Simulation summary

- TaW2Ti (space group Imm2): MACE-MPA-0 (machine-learned potential) shear modulus (Hill average) 86.61 GPa, Young's modulus (Hill average) 231.0 GPa, Poisson's ratio (Hill average) 0.334, longitudinal speed of sound in a polycrystal 4.829 km/s, transverse speed of sound in a polycrystal 2.412 km/s, elastic Debye temperature 315.6 K
- Zr5NbC2N4 (space group No. 187): DFT-PBEsol bulk modulus 260 GPa
- FeGa2Te4 (space group No. 111), uniaxial [001] strain of -1.2%: DFT-PBEsol (remark: not the ground state) lowest optical phonon at the zone centre (negative if imaginary) 51.14 cm⁻¹
- ordered MgSe0.125S0.125Te0.75 (space group No. 6), uniaxial [010] strain of +1%: r2SCAN+D3(BJ) energy relative to the unstrained cell 0.374 meV/atom, uniaxial stress, positive in tension 0.389 GPa
- ordered Hf0.5Ti0.5SiO4 (space group No. 21), uniaxial [010] strain of -2.25%: DFT-PBEsol energy relative to the unstrained cell 3.681 meV/atom, uniaxial stress, positive in tension -4.878 GPa
- TaAlB (space group No. 63): SG4 density of states within about 0.4 eV of the Fermi level 0.352 states/eV per atom
- zincblende magnesium selenide: PBEsol on HSE06 bands + SOC (remark: doubtful: a label or description may not fit the structure that was computed) hole mobility at 300 K (mean over directions) 15.35 cm²/(V s), hole mobility at 300 K (in the strained plane, on average) 15.35 cm²/(V s), hole mobility at 300 K (normal to the strained plane) 15.35 cm²/(V s)
- Cd2Pb2PSb3 (space group C2): LAK (remark: doubtful: it includes the strain energy of another functional's geometry) formation energy 0.0 eV/atom
- TaIr7 (space group Fm-3m): DFT-PBEsol density of states within about 0.2 eV of the Fermi level 0.782 states/eV per atom, shear modulus (Hill average) 224.6 GPa, Young's modulus (Hill average) 560.0 GPa, elastic constant C11 602.8 GPa, elastic constant C12 250.9 GPa, elastic constant C44 264.5 GPa
- Ag2InAuSn2 (space group No. 115): DFT-r2SCAN volume 23 Å³/atom
- Hf2Nb3Pt (space group No. 166): DFT-PBEsol (remark: without LO-TO splitting) highest zone-center phonon frequency 304 cm-1
- ScNb2Ru3 (space group No. 123), in the YNb2Ru3 lattice: OFR2 calculated band gap 0.0 eV